crystal & system & functional & remark & reaction energy from the separated reactants to the adsorbed products [eV] & reaction energy including product desorption, relative to the separated reactants [eV] \\
\hline
model of the native oxide film on cobalt, wurtzite CoO(0001) with bridging OH at a surface density of 5.7 nm⁻² & reaction O-H* + Ru(EtCp)2 → O-Ru(EtCp)* + EtCpH (Ru(EtCp)2 = bis(ethylcyclopentadienyl)ruthenium) at a full inhibitor layer of acetic acid (bound by AcOH + OH* → C2H3O2* + H2O; 5.7 per nm²), less one molecule per cell,, 1.40 nm² cell & r2SCAN+rVV10 & not checked against measurements & 1.06 & 1.84 \\